IGZO in R3m, V_O, ordered cell, site: O, coordination: 1 Ga + 3 Zn, charge: 0, defect conc.: 1E+20 cm-3, directional avg. by HSE06 (partly with r2SCAN force constants) + T-matrix and Boltzmann transport (remark: the same calculation in r2SCAN missed its lab check; the real, disordered material conducts heat much less well; a lower structure may have been missed; this charge state may not be the stable one) => phononic thermal conductivity k<sub>ph</sub> at 200 K 31.1 W/m-K, phononic thermal conductivity k<sub>ph</sub> at 400 K 14.6 W/m-K, phononic thermal conductivity k<sub>ph</sub> at 600 K 9.70 W/m-K
α-quartz SiO2 in P3221, Cr on Si's site, in its lowest form at each charge by HSE06 hybrid DFT (remark: the supercell may bias an open shell's anisotropy; not checked against measurements) => formation energy sensitivity to equibiaxial tensile strain in the (001) plane for the defect with charge 0, ∂E<sub>form</sub>/∂ε -21 meV/%, lowest slope of formation energy vs. tensile strain among defect orientations, uniaxial stress along [100], charge 0 -15 meV/%, strain sensitivity of the defect formation energy under [100] uniaxial tensile stress, signed maximum over orientations (q = 0) -1 meV/%